With r2SCAN, we obtain for selenium replacing silicon in Zn2SiO4-II (1/6 substitution) a ΔE_sub of 9.30 eV.

With PBEsol, we obtain for a (010) slab of NbTaSnO6 in Cm (3.8 Å thin film) an electron affinity (EA) of 3.63 eV.